Formula & Space group & System & Functional & Result \\
\hline
(010)-oriented double perovskite strontium yttrium tantalate surface & - & 8.8-Å-thick slab & DFT-LDA & conduction band minimum below the vacuum level 2.17 eV \\
monoclinic NaOH & P21/m & - & r²SCAN & lattice parameter a 3.375 Å; unit-cell edge length b 3.360 Å; cell length c 5.662 Å \\